InGaZnO₄ in a low-density amorphous state at 4.75 g/cm³, O atom (bonded to 1 In and 2 Ga at 1.82 to 2.10 Å) (the higher in coupling of 2 such), defect-free, quenched sample 4 by r2SCAN with semicore states (remark: such values missed their lab check; a learned potential made the glass) => nuclear quadrupole coupling constant C_Q of ¹⁷O 5.47 MHz